DFT results

formula  space group  system  theory  remark  γ_surf [J/m^2]
RuRh  P-3m1  (10-11) surface, 9.0 Å film  r2SCAN+SOC  doubtful: it includes the strain energy of another functional's geometry  3.13
Y2NiGe6  Amm2, orthorhombic  (010) surface, film thickness 4.0 Å  r2SCAN+SOC  doubtful: it includes the strain energy of another functional's geometry  1.04